formula & method & remark & Gibbs free energy change on adsorption (harmonic) at 200 °C and 10 Pa [eV] & Gibbs free energy change on adsorption (harmonic) at 300 °C and 10 Pa [eV] & Gibbs free energy change on adsorption (harmonic) at 400 °C and 10 Pa [eV] \\
\hline
Al(CH3)Cl2 adsorbate on Al/Cu-terminated θ-phase CuAl2(101) & optB88-vdW//rev-vdW-DF2 & the same calculation in rev-vdW-DF2 missed its lab check on binding energies & -0.15 & 0.11 & 0.36 \\